According to RPBE, the (44-81) twin boundary in WC-type TaN (remark: not checked against measurements; a lower structure may exist) has a specific grain boundary energy of 2.281 J m-2. According to RPBE, the (21-31)-twin boundary in A3-structured Zr (remark: the same calculation in r2SCAN missed its lab check; may depend on the cell's size; the boundary is a wide layer) has a specific grain boundary energy of 0.603 J m-2. At the RPBE level, (30-32)[1-210] symmetric tilt grain boundary in hcp Hf (remark: the same calculation in r2SCAN missed its lab check; may depend on the cell's size) shows a specific grain boundary energy of 0.694 J m-2.